Calculated properties

We ran TASK on interstitial Ga near the a-Al2O3/a-InGaZn4O7 interface (4.6 Å inside a-Al2O3 from interface 2, O coordination number 4 (q = +3) and 1 (q = +1)) (remark: one site in one model; shallow levels aren't counted; includes a wider rearrangement of the stack; the defect moves or rebonds away from this site; its depth differs with its charge) and found that its stable charge state q for any EF in the a-InGaZn4O7 gap is 3 e.

We ran DFT (r2SCAN) on C_O with added H near the a-HfO2/a-InGaZn4O7 interface (6.2 Å into the a-InGaZn4O7 from interface 1) (remark: one site in one model; shallow levels aren't counted; includes a wider rearrangement of the stack) and found that its stable charge state q for any EF in the a-InGaZn4O7 gap is 7 e.